With LAK ΔSCF on r2SCAN geometries, we obtain for a metal with a share of the trapped electrons at an O vacancy holding one H (charge -1; with two electrons trapped on metals) in amorphous InGaZnO<sub>4</sub> (remark: not checked against measurements; a learned potential made the glass; some sites may ionize in a larger cell; some sites include a lasting rearrangement of the glass; most sites are probably less stable than at charge +1) a Zn 2p XPS BE shift variability between sites where the probed atom is Zn (1 SD, n = 27) of 0.35 eV.